Q: What does optB88-vdW//rev-vdW-DF2 give for an adlayer of RuCp on Al-terminated RuAl(100) (lateral cell area: 1.07 nm²) (remark: not checked against measurements)?
A: The adlayer formation energy per adsorbate at 0.9/nm², with bulk Ru, gaseous CH4 and gaseous H2 as reference states is 4.68 eV, the adlayer formation energy per adsorbate at 1.9/nm², with bulk Ru, gaseous CH4 and gaseous H2 as reference states is 4.61 eV, the adlayer formation energy per adsorbate at 2.8/nm², with bulk Ru, gaseous CH4 and gaseous H2 as reference states is 4.59 eV and the adlayer formation energy per adsorbate at 3.7/nm², with bulk Ru, gaseous CH4 and gaseous H2 as reference states is 4.94 eV.

Q: What does r2SCAN give for H_i near the pseudomorphic Si0.5Ge0.5/Si(001) interface (8.1 Å into Si0.5Ge0.5 from interface 1, bonded to 1 Ge + 1 Si at charge +1 and to 1 Si at charge -1) (remark: one site in one model; the same calculation in HSE06 missed its lab check)?
A: The E(+1/-1) − EV, with EV of Si0.5Ge0.5 is 0.06 eV.

Task: estimate the ωB97M-V//r2SCAN+rVV10 result for the reaction Zr(hfac)* + F* + Hhfac(g) → Zr(hfac)2* + HF(g) at a top Zr atom (originally bonded to 6 F) on β-ZrF4(-111) (1.80 nm² cell) (remark: not checked against measurements).
Answer: ΔE of ligand uptake 0.10 eV

Task: estimate the harmonic transition-state theory on RPBE//rev-vdW-DF2 result for the CHCHCHC + O → CCHCHC + OH reaction with all species adsorbed on Ru(0001).
Answer: log10 of the forward rate constant in site⁻¹ s⁻¹ at 200 °C and unit coverages -1.5, log10 of the forward rate constant in site⁻¹ s⁻¹ at 300 °C and unit coverages 1.1, log10 of the forward rate constant in site⁻¹ s⁻¹ at 400 °C and unit coverages 2.9 and log10(k_rev/s⁻¹) at 300 °C, per site at unit coverages 4.5

Task: estimate the r2SCAN with half a core hole result for an O atom (neighbours Ga at 1.84 Å (which has 4 O), Ga at 1.90 Å (5 O), Ga at 1.91 Å (3 O); 3.06 Å from the defect) at an O vacancy (charge 0; the missing O was bonded to 3 Ga; nearest metals Ga at 1.5 Å, Ga at 1.7 Å, Ga at 2.2 Å, Ga at 3.3 Å and Ga at 3.5 Å) in amorphous Ga2O3 (1 eV broadening, energy scale calibrated to ZnO's measured peak) (remark: such values missed their lab check; a learned potential made the glass).
Answer: O K-edge absorption threshold (taken at a cross-section of 0.25 Mb) 532.82 eV, E_centroid (O K-edge XAS, 528–548 eV) 539.58 eV, energy of the 1st of 2 peaks in the oxygen K-edge X-ray absorption spectrum 539.4 eV and energy of the 2nd of 2 maxima in the oxygen K-edge X-ray absorption spectrum 542.9 eV

Task: estimate the r2SCAN+rVV10 result for a near-interface Si dangling bond backed by three Si, HfSiO4 on Si(001) (0.6 Å into the Si from interface 1, the upper (001) face of Si against HfSiO4, total charge 0, reaction: Si• + H2O → Si-OH + H) (remark: one path at one site in one model; the released atom ends up bonded, not free; an end point may not be fully relaxed; the path dips below its start; the reactants have a lower arrangement; not checked against measurements).
Answer: formation energy of the initial state from the neutral dangling bond and gas-phase H2O -0.36 eV

Task: estimate the ωB97M(2)//PBE0-D3(BJ) result for the gas-phase reaction SnMe4 + H2S → SnMe3(SH) + CH4 (remark: not checked against measurements).
Answer: reaction enthalpy at 298 K -89.4 kJ mol⁻¹

Task: estimate the HSE06 result for Rb5Cd2Tl11 in #38 (r2SCAN-optimized geometry with lattice parameters a < c < b) (remark: it may really have a gap in this method).
Answer: resistivity–mean free path product for transport along a, constant-λ approximation 23.1 ×10⁻¹⁶ Ω m², (ρ₀λ)_b, constant mean free path 262 ×10⁻¹⁶ Ω m², c-axis ρ₀λ figure of merit in the constant-mean-free-path approximation 525 ×10⁻¹⁶ Ω m² and product of bulk resistivity and electron mean free path ρ0λ (constant λ, conductivity averaged over directions) 61.2 ×10⁻¹⁶ Ω m²

Task: estimate the rev-vdW-DF2 result for the reaction HCOOH* → HCOO* + H* on Rh(111) precovered with 1.9 (Cp) per nm² (1.57 nm² cell) (remark: this method missed its lab check on clean surfaces' barriers; the clean surface's cell may differ in width).
Answer: transition-state energy relative to that on the clean surface, both referenced to the gas phase -0.12 eV

Q: What does B2GP-PLYP-D3(BJ)//ωB97X-D3(BJ) give for dissociative ionization of gaseous SeO2F into SeO2 + F⁺ + 2 e⁻ by electron impact (remark: not checked against measurements)?
A: The reaction threshold energy from thermochemistry at 0 K is 18.97 eV.

Q: What does transition-state theory on rev-vdW-DF2//r2SCAN+rVV10 give for MoO2Cl2 adsorbed on a full inhibitor layer of diethyl sulfide (bound by Et2S → C2H5S* + C2H5*; 2.2 per nm²) on bare TiN(100) (1.78 nm² cell) (remark: not checked against measurements; with estimated vibrations)?
A: The activation energy for molecular desorption from the Arrhenius equation at 400 °C is 2.42 eV, the log10 of the molecular desorption rate constant in s⁻¹ at 250 °C is -4.2, the log10 of the molecular desorption rate constant in s⁻¹ at 400 °C is 1.0 and the log10 of the molecular desorption rate constant in s⁻¹ at 550 °C is 4.3.

Q: What does HSE06 give for polar orthorhombic (Pca21) Hf0.5Zr0.5O2 with Ge on 6.25% of the cation sites and uncompensated vacancies on 1.56% of the O sites (stress-free, one quasi-random Hf15Zr15Ge2O63 cell, single domain, axis 1 the long one and 3 along the polarization as counted from fluorite) (remark: not checked against measurements)?
A: The piezo coefficient d33 is -2.1 pm/V, the piezo coefficient d31 is -5.0 pm/V, the piezo coefficient d32 is -1.7 pm/V, the piezo coefficient d15 is -7.2 pm/V, the piezo coefficient d24 is 8.1 pm/V and the substrate-clamped piezoelectric response d33,f along c is -3.83 pm/V.

Task: estimate the rev-vdW-DF2 result for atomic C adsorbed on Si-terminated CoSi2(111) (remark: this method missed its lab check; the surface itself rearranges).
Answer: formation energy referenced to gas-phase CH4 and H2 2.83 eV

Q: What does LC-ωPBE-D3(BJ)/SMD//B3LYP-D4 give for the Ti–N bond-breaking reaction of Ti(OH)3-NHTi(OH)3 (a cluster representing an oxidized titanium nitride surface) with Cl⁻ in water (3 additional explicit H₂O, etchant at 1 mol L⁻¹, path starting with binding of the new group at the metal center) (remark: this method missed its lab check; includes the metal's uptake of water; the metal may hold too few waters; forms with a further bridge, which can be much lower, were left out)?
A: The Gibbs free energy of the product complex relative to the separated reactants at 25 °C is -61.3 kJ mol⁻¹.

Q: What does r2SCAN on rescaled RPBE geometries give for interstitial helium (He_i) diffusion in Ni (nickel) in #225 (ferromagnetic state) (remark: not checked against measurements; this functional tends to overestimate metals' moments)?
A: The classical energy barrier to three-dimensional migration (no ZPE) is 0.19 eV and the ZPE-corrected 3D migration barrier (ZPE from RPBE) is 0.17 eV.

Task: estimate the HSE06 result for hydrogen interstitial defect in amorphous In-Ga-Zn oxide of metal composition In:Ga:Zn = 2:2:1 (N = 168 atoms, sample 1, EF − E_CBM = 0, with respect to ½H2) (remark: a learned potential made the glass; the activation energy is too high, to judge by measurements).
Answer: ΔEf(min) + ΔEm(long-range) for charge state +1 0.29 eV